First-principles data

## one Ru atom on free-standing monolayer 1H-WSe2 with one W vacancy, where it lands from above, in a periodic sheet of 80 atoms
r2SCAN+rVV10 results
HOMO energy relative to the vacuum level on the atom's side: -4.86 eV
LUMO energy referenced to vacuum at the atom-bearing face: -4.52 eV

## the gas-phase abstraction Cu(iPr-amd) + H → Cu(CH3CH(CH2)NC(CH3)NCH(CH3)CH3) + H2, iPr-amd: N,N'-diisopropylacetamidinate
ωB97M-V//ωB97X-D3(BJ) results
Eckart tunneling correction factor for the highest transition state at 100 °C: 4
Eckart tunneling correction factor for the highest transition state at 200 °C: 2.4
Eckart tunneling correction factor for the highest transition state at 300 °C: 1.9
Eckart tunneling correction factor for the highest transition state at 400 °C: 1.6

## aqueous conversion of [Cu(C5H8NO2)(H2O)] (distorted T-shaped, singlet, ligand bound by 1 amine N and 1 carboxyl O) to [Cu(C5H8NO2)(H2O)3] (seesaw, singlet, ligand bound by 1 amine N), balanced by liquid water; ligand, in any protonation state: L-prolinate
PBE0-D3(BJ)/SMD//B3LYP-D4 with no outer waters results
remark: not checked against measurements
standard Gibbs energy difference (products − reactants) at 25 °C: 30.7 kJ mol⁻¹

## the gas-phase reaction NiF2 + NH3 → NiF(NH2) + HF
r2SCAN-D4//PBE0-D3(BJ) results
remark: not checked against measurements
molar enthalpy of reaction, Δ_rH_m, at 298 K: 33.5 kJ mol⁻¹

## SiMe3(NMe2) adsorbed on bare GaN(10-10), coverage 1.01 × 10¹⁴ cm⁻², molecular state
r2SCAN+rVV10 results
remark: at best metastable, as a reacted form is lower in r2SCAN+rVV10
shortest N(adsorbate)-Ga(surface) bond length: 2.11 angstrom
largest change in d(Si–N) from the free to the adsorbed molecule: 0.115 angstrom
largest change in d(C–N) from the free to the adsorbed molecule: 0.040 angstrom
largest change in d(Si–C) from the free to the adsorbed molecule: -0.022 angstrom

## Si-site-doped SiGe (F-43m) with 7.3×10²⁰ Tl atoms per cm³ (3.12% of that sublattice), ordered alloy, periodically repeated neutral dopants, lattice constants fixed at the undoped r2SCAN values, no SOC
LAK on r2SCAN geometries results
remark: not checked against measurements
depth of EF below the valence-band edge for rigid undoped-host bands with the same hole count: 0.289 eV
D(EF) for rigid bands of the pure host at matched hole density: 4.1e+21 per eV per cm³

## SeF2⁻ formation by electron attachment to gas-phase SeF3 with loss of a neutral fluorine atom
B2GP-PLYP-D3(BJ)//ωB97X-D3(BJ) results
remark: not checked against measurements
thermodynamic threshold energy at 0 K: 0.50 eV

## amorphous Si3N4, surface groups: 4.3 NH2/nm² + 4.3 NH/nm², reaction [C6H4N3]* + MoO2Cl2 → Cl* + [C6H4N3]MoO2Cl at a full inhibitor layer of benzotriazole (bound by benzotriazole + NH2* → C6H4N3* + NH3; 3.4 per nm²), supercell area of 1.16 nm²
r2SCAN+rVV10 results
remark: not checked against measurements; its edge-sharing tetrahedra may be unusually reactive; one patch of a glass that a learned potential made; the slab has a lower form
reaction energy to the adsorbed products, relative to the separated reactants: 0.32 eV
reaction energy between isolated reactants and isolated products: 0.84 eV